At the r²SCAN on HSE06 geometries level, an interstitial iron atom in β-Si3N4 (P6_3/m) (charge +1, spin 3/2, about S6 symmetry, nucleus: N with 3 Si at 1.75 to 1.76 Å, 2.44 Å from the atom with the most spin, mean of 6 alike) shows a quadrupolar coupling constant C_Q for nitrogen-14 of -1.50 MHz and a Voronoi atomic spin population ρ of 0.019 electrons.